DFT results

Q: What does r2SCAN give for Si: the Si(001) surface with 2 Cl and 2 H added, structure d052fe?
A: The energy relative to the starting structure is -1.89 eV.